Calculated properties

[r2SCAN+rVV10] BaMg6Bi4 (space group I4/mmm): states at the Fermi level = 0.44 per eV per atom
[r²SCAN] YCoAl2 (space group Cmcm): unscreened plasma energy of free electrons = 3.68 eV, least unscreened plasma energy over polarisations = 2.96 eV, lowest plasmon = 15.18 eV, sunlight absorbed by an opaque piece = 44 %, daylight through a 10 nm film = 25 %, width of hyperbolic range = 0.00 eV